First-principles data

rhombohedral CuInO6Sn2 [R3], neutral vacant Cu site, 40 atoms/cell by DFT-r2SCAN => density of states within about 0.4 eV of the Fermi energy 0.186 states/eV per atom
rhombohedral Mo6S8Sb [R-3], Cl substitutional on S (next to 4 Mo), 12.5% Cl doping by rev-vdW-DF2 (remark: doubtful: the average over energy may be far from the value at the Fermi level itself, and can even change the other way) => density of states within about 0.4 eV of the Fermi energy 0.288 states/eV per atom
Pt [R-3m], under +2.4% of biaxial strain in the (111) plane by DFT (LDA) => density of states within about 0.4 eV of the Fermi energy 1.476 states/eV per atom
Ga2NAs [P3m1], Ge substituting for As (site 1 of 4), 25% Ge by vdW-DF2 => density of states within about 0.4 eV of the Fermi energy 0.147 states/eV per atom
tetragonal CGeSi2 [P-4m2] by DFT-PBE => density of states within about 0.4 eV of the Fermi energy 0.186 states/eV per atom
fluorite-type CoSi2 by DFT (LDA) => density of states within about 0.4 eV of the Fermi energy 0.360 states/eV per atom
trigonal MoN2Ta [P-3m1] by SCAN => density of states within about 0.4 eV of the Fermi energy 0.373 states/eV per atom
C14 Os2Sc, Hf substitutional on Sc, 1 of 12 replaced by DFT-PBEsol => density of states within about 0.4 eV of the Fermi energy 0.900 states/eV per atom